Simulation summary

We ran r²SCAN+rVV10 on Fr4Sb2S5 [P1] and found that its density is 5.19 g/cm³ and its energy above competing phases is 40 meV/atom.

When LaCo3PtBe4 [#107] is calculated with r2SCAN, the density is 8.11 g/cm³, the cohesive energy is 4.63 eV/atom and the states at Fermi level is 0.32 per eV per atom.